Calculated properties

compound, symmetry, case, functional, remark, result
Al, No. 225, "(111) cleavage through a layer of substitutional Y on Al sites, yttrium sheet concentration 3.63/nm², equivalent to 1 in every 4 primitive planar cells, neutral supercell, split at an interlayer distance of 2.30 Å", r2SCAN+rVV10 on r2SCAN geometries, not checked against measurements, relaxed W_sep (total for the two surfaces) 1.936 J/m^2
Cu, No. 225, "brittle cleavage on a (111) plane containing an interstitial hydrogen layer, hydrogen sheet concentration 9.04/nm², equivalent to 1 in every 2 primitive planar cells, neutral supercell, split at an interlayer distance of 2.06 Å", r2SCAN+rVV10 on r2SCAN geometries, not checked against measurements, relaxed W_sep (total for the two surfaces) 2.63 J/m^2
Ru, P63/mmc, "cleavage on the (01-12) plane, cut between atomic planes 0.53 Å apart", RPBE on rescaled r2SCAN geometries, not checked against measurements, "relaxed W_sep (1×1 cell, total for the two surfaces) 5.69 J/m^2; unrelaxed cleavage energy (total for both faces) 5.98 J/m^2; ideal cleavage strength (rigid separation, estimated at the opening where the r2SCAN stress peaks) 37.9 GPa"
TiN (titanium nitride), No. 225, "cleavage fracture on (110) planes, titanium and nitrogen in the top layer of each fracture surface, split between planes spaced 1.50 Å apart", RPBE on rescaled r2SCAN geometries, not checked against measurements, "relaxed W_sep (1×1 cell, total for the two surfaces) 4.77 J/m^2; unrelaxed cleavage energy (total for both faces) 5.52 J/m^2; ideal cleavage strength (rigid separation, estimated at the opening where the r2SCAN stress peaks) 40.3 GPa"